Simulation summary

β-gallium(III) oxide (space group C2/m), Cr_Ga defect, Ga_oct site, q = 0, total spin moment 3 μB per defect, 1×10²⁰ defects cm⁻³
functional: r2SCAN + T-matrix and Boltzmann transport
remark: this method missed its lab check; leaves out scattering by the defect's spin or reorientation; the longest shear waves are probably too slow
mean phonon relaxation rate due to defect scattering at 1 THz: 0.032 ns⁻¹

beta-silicon nitride, P_Si defect, q = -1, P relaxed off-site to a vacancy–interstitial-like geometry, no electron–phonon scattering, defect density 1e20 cm⁻³
functional: PBEsol (partly with r2SCAN force constants) + T-matrix and Boltzmann transport
remark: the same calculation in r2SCAN missed its lab check on dopants that give free carriers; the defect's scattering is probably a little low; this method makes the pure crystal's conductivity far too high
mean phonon relaxation rate due to defect scattering at 2 THz: 0.78 ns⁻¹
mean phonon relaxation rate due to defect scattering at 3 THz: 7.4 ns⁻¹
mean phonon relaxation rate due to defect scattering at 4 THz: 10 ns⁻¹
mean phonon relaxation rate due to defect scattering at 6 THz: 130 ns⁻¹
mean phonon relaxation rate due to defect scattering at 8 THz: 140 ns⁻¹
mean phonon relaxation rate due to defect scattering at 12 THz: 120 ns⁻¹

zinc-blende GeSi (space group F-43m), Ru on Si's site, ordered model, neutral, 1e20 defects/cm³
functional: PBEsol (partly with r2SCAN force constants) + T-matrix and Boltzmann transport
remark: the same calculation in r2SCAN missed its lab check; from a small supercell, whose images affect the defect strongly; the real, disordered material conducts heat much less well
mean phonon relaxation rate due to defect scattering at 0.5 THz: 0.020 ns⁻¹
mean phonon relaxation rate due to defect scattering at 1 THz: 0.44 ns⁻¹
mean phonon relaxation rate due to defect scattering at 1.5 THz: 5.1 ns⁻¹
mean phonon relaxation rate due to defect scattering at 2 THz: 140 ns⁻¹
mean phonon relaxation rate due to defect scattering at 3 THz: 62 ns⁻¹
mean phonon relaxation rate due to defect scattering at 4 THz: 61 ns⁻¹

3C-silicon carbide (space group F-43m), Al_C defect, defect density 1e20 cm-3, +1 charge state, 2 unpaired spins, electron-phonon scattering not included
functional: HSE06 (partly with r2SCAN force constants) + T-matrix and Boltzmann transport
remark: the same calculation in r2SCAN missed its lab check on dopants that give free carriers; the defect's scattering is probably a little low; leaves out scattering by the defect's spin or reorientation; rough, as its electronic state depends on the k-points
mean phonon relaxation rate due to defect scattering at 2 THz: 0.80 ns⁻¹
mean phonon relaxation rate due to defect scattering at 3 THz: 5.6 ns⁻¹
mean phonon relaxation rate due to defect scattering at 4 THz: 43 ns⁻¹
mean phonon relaxation rate due to defect scattering at 6 THz: 330 ns⁻¹
mean phonon relaxation rate due to defect scattering at 8 THz: 240 ns⁻¹
mean phonon relaxation rate due to defect scattering at 12 THz: 150 ns⁻¹

ZnInGaO4 (space group R3m), La on In's site, ordered model, neutral, 1e20 defects/cm³
functional: HSE06 (partly with r2SCAN force constants) + T-matrix and Boltzmann transport
remark: the same calculation in r2SCAN missed its lab check; the real, disordered material conducts heat much less well
mean phonon relaxation rate due to defect scattering at 0.5 THz: 0.0065 ns⁻¹
mean phonon relaxation rate due to defect scattering at 1 THz: 0.12 ns⁻¹
mean phonon relaxation rate due to defect scattering at 1.5 THz: 1.9 ns⁻¹
mean phonon relaxation rate due to defect scattering at 2 THz: 30 ns⁻¹
mean phonon relaxation rate due to defect scattering at 3 THz: 28 ns⁻¹
mean phonon relaxation rate due to defect scattering at 4 THz: 45 ns⁻¹

wurtzite AlN (space group P63mc), La on Al's site, neutral, 1e20 defects/cm³
functional: HSE06 (partly with r2SCAN force constants) + T-matrix and Boltzmann transport
remark: the same calculation in r2SCAN missed its lab check; from a small supercell, whose images affect the defect strongly
mean phonon relaxation rate due to defect scattering at 2 THz: 20 ns⁻¹
mean phonon relaxation rate due to defect scattering at 3 THz: 680 ns⁻¹
mean phonon relaxation rate due to defect scattering at 4 THz: 110 ns⁻¹
mean phonon relaxation rate due to defect scattering at 6 THz: 86 ns⁻¹
mean phonon relaxation rate due to defect scattering at 8 THz: 120 ns⁻¹
mean phonon relaxation rate due to defect scattering at 12 THz: 100 ns⁻¹

gallium(III) arsenide (GaAs), O_As defect, net charge +1 per defect, number density 1 x 10^20/cm^3, scattering by free charge carriers excluded
functional: PBEsol (partly with r2SCAN force constants) + T-matrix and Boltzmann transport
remark: the same calculation in r2SCAN missed its lab check on dopants that give free carriers; the defect's scattering is probably a little low
mean phonon relaxation rate due to defect scattering at 0.5 THz: 0.15 ns⁻¹
mean phonon relaxation rate due to defect scattering at 1 THz: 4.2 ns⁻¹
mean phonon relaxation rate due to defect scattering at 1.5 THz: 52 ns⁻¹
mean phonon relaxation rate due to defect scattering at 2 THz: 49 ns⁻¹
mean phonon relaxation rate due to defect scattering at 3 THz: 66 ns⁻¹
mean phonon relaxation rate due to defect scattering at 4 THz: 24 ns⁻¹

wurtzite GaN (space group P63mc), P on N's site, neutral, 1e20 defects/cm³
functional: HSE06 (partly with r2SCAN force constants) + T-matrix and Boltzmann transport
remark: the same calculation in r2SCAN missed its lab check
mean phonon relaxation rate due to defect scattering at 1 THz: 0.025 ns⁻¹
mean phonon relaxation rate due to defect scattering at 1.5 THz: 0.14 ns⁻¹
mean phonon relaxation rate due to defect scattering at 2 THz: 0.55 ns⁻¹
mean phonon relaxation rate due to defect scattering at 3 THz: 5.9 ns⁻¹
mean phonon relaxation rate due to defect scattering at 4 THz: 66 ns⁻¹
mean phonon relaxation rate due to defect scattering at 6 THz: 42 ns⁻¹

AlSb (space group F-43m), interstitial H, charge -1, no free-carrier scattering, 1e20 defects/cm³
functional: HSE06 (partly with r2SCAN force constants) + T-matrix and Boltzmann transport
remark: the same calculation in r2SCAN missed its lab check on dopants that give free carriers; the defect's scattering is probably a little low; rough, as an atom is too loosely held to be harmonic
mean phonon relaxation rate due to defect scattering at 0.5 THz: 0.039 ns⁻¹
mean phonon relaxation rate due to defect scattering at 1 THz: 0.90 ns⁻¹
mean phonon relaxation rate due to defect scattering at 1.5 THz: 22 ns⁻¹
mean phonon relaxation rate due to defect scattering at 2 THz: 46 ns⁻¹
mean phonon relaxation rate due to defect scattering at 3 THz: 55 ns⁻¹

BN (space group F-43m), Zn on B's site, charge -1, no free-carrier scattering, 1e20 defects/cm³
functional: r2SCAN + T-matrix and Boltzmann transport
remark: this method missed its lab check on dopants that give free carriers; the defect's scattering is probably a little low
mean phonon relaxation rate due to defect scattering at 3 THz: 0.72 ns⁻¹
mean phonon relaxation rate due to defect scattering at 4 THz: 3.5 ns⁻¹
mean phonon relaxation rate due to defect scattering at 6 THz: 140 ns⁻¹
mean phonon relaxation rate due to defect scattering at 8 THz: 280 ns⁻¹
mean phonon relaxation rate due to defect scattering at 12 THz: 67 ns⁻¹
mean phonon relaxation rate due to defect scattering at 16 THz: 98 ns⁻¹

α-aluminum oxide (space group R-3c), Ge_Al defect, off-centre Ge configuration, q = -3, n_def = 1 × 10^20 cm^-3, phonon–electron scattering omitted
functional: HSE06 (partly with r2SCAN force constants) + T-matrix and Boltzmann transport
remark: the same calculation in r2SCAN missed its lab check on dopants that give free carriers; the defect's scattering is probably a little low
mean phonon relaxation rate due to defect scattering at 2 THz: 6.0 ns⁻¹
mean phonon relaxation rate due to defect scattering at 3 THz: 210 ns⁻¹
mean phonon relaxation rate due to defect scattering at 4 THz: 340 ns⁻¹
mean phonon relaxation rate due to defect scattering at 6 THz: 360 ns⁻¹
mean phonon relaxation rate due to defect scattering at 8 THz: 280 ns⁻¹
mean phonon relaxation rate due to defect scattering at 12 THz: 310 ns⁻¹

C (space group Fd-3m), Al on C's site, charge -1, no free-carrier scattering, 1e20 defects/cm³
functional: PBEsol (partly with r2SCAN force constants) + T-matrix and Boltzmann transport
remark: the same calculation in r2SCAN missed its lab check on dopants that give free carriers
mean phonon relaxation rate due to defect scattering at 4 THz: 0.29 ns⁻¹
mean phonon relaxation rate due to defect scattering at 6 THz: 1.8 ns⁻¹
mean phonon relaxation rate due to defect scattering at 8 THz: 9.2 ns⁻¹
mean phonon relaxation rate due to defect scattering at 12 THz: 320 ns⁻¹
mean phonon relaxation rate due to defect scattering at 16 THz: 150 ns⁻¹
mean phonon relaxation rate due to defect scattering at 24 THz: 95 ns⁻¹

magnesia (MgO), As_O defect, neutral charge state, 1 unpaired electron, defect concentration 1 × 10²⁰ cm⁻³
functional: HSE06 (partly with r2SCAN force constants) + T-matrix and Boltzmann transport
remark: the same calculation in r2SCAN missed its lab check; leaves out scattering by the defect's spin or reorientation
mean phonon relaxation rate due to defect scattering at 2 THz: 2.8 ns⁻¹
mean phonon relaxation rate due to defect scattering at 3 THz: 20 ns⁻¹
mean phonon relaxation rate due to defect scattering at 4 THz: 130 ns⁻¹
mean phonon relaxation rate due to defect scattering at 6 THz: 330 ns⁻¹
mean phonon relaxation rate due to defect scattering at 8 THz: 200 ns⁻¹
mean phonon relaxation rate due to defect scattering at 12 THz: 280 ns⁻¹

silicon (Si), Mn_Si defect, neutral defect with 3 unpaired electrons, concentration 1 × 10²⁰ cm⁻³
functional: r2SCAN + T-matrix and Boltzmann transport
remark: this method missed its lab check; leaves out scattering by the defect's spin or reorientation; rough, as its electronic state depends on the k-points; sensitive to a small gap between the defect's levels
mean phonon relaxation rate due to defect scattering at 1 THz: 14 ns⁻¹
mean phonon relaxation rate due to defect scattering at 1.5 THz: 670 ns⁻¹
mean phonon relaxation rate due to defect scattering at 2 THz: 290 ns⁻¹
mean phonon relaxation rate due to defect scattering at 3 THz: 300 ns⁻¹
mean phonon relaxation rate due to defect scattering at 4 THz: 160 ns⁻¹
mean phonon relaxation rate due to defect scattering at 6 THz: 130 ns⁻¹

tetragonal germania, V_Ge, net charge -4 per defect, number density 1 x 10^20/cm^3, scattering by free charge carriers excluded
functional: PBEsol (partly with r2SCAN force constants) + T-matrix and Boltzmann transport
remark: the same calculation in r2SCAN missed its lab check on dopants that give free carriers; the defect's scattering is probably a little low; the change in the bonds probably reaches beyond the atoms calculated; a lower structure may have been missed; this charge state may not be the stable one
mean phonon relaxation rate due to defect scattering at 1.5 THz: 2.0 ns⁻¹
mean phonon relaxation rate due to defect scattering at 2 THz: 5.9 ns⁻¹
mean phonon relaxation rate due to defect scattering at 3 THz: 37 ns⁻¹
mean phonon relaxation rate due to defect scattering at 4 THz: 170 ns⁻¹
mean phonon relaxation rate due to defect scattering at 6 THz: 210 ns⁻¹
mean phonon relaxation rate due to defect scattering at 8 THz: 190 ns⁻¹

monoclinic hafnia (space group P21/c), Li_Hf defect, net charge -3 per defect, number density 1 x 10^20/cm^3, scattering by free charge carriers excluded
functional: PBEsol (partly with r2SCAN force constants) + T-matrix and Boltzmann transport
remark: the same calculation in r2SCAN missed its lab check on dopants that give free carriers; the defect's scattering is probably a little low; the host's anharmonic force constants fit less well than usual; rough, as an atom is too loosely held to be harmonic
mean phonon relaxation rate due to defect scattering at 1.5 THz: 17 ns⁻¹
mean phonon relaxation rate due to defect scattering at 2 THz: 56 ns⁻¹
mean phonon relaxation rate due to defect scattering at 3 THz: 100 ns⁻¹
mean phonon relaxation rate due to defect scattering at 4 THz: 100 ns⁻¹
mean phonon relaxation rate due to defect scattering at 6 THz: 120 ns⁻¹
mean phonon relaxation rate due to defect scattering at 8 THz: 130 ns⁻¹